[r2SCAN] cubic spinel zinc indate: mean Zn on-site force constant = 125 N/m, mean In on-site force constant = 288 N/m, mean O on-site force constant = 183 N/m